| compound | symmetry | functional | remark | formation energy [eV atom⁻¹] |
|---|---|---|---|---|
| orthorhombic MoTa₂Si₆ | C222, no. 21 | r²SCAN | doubtful: it includes the strain energy of another functional's geometry | -0.4 |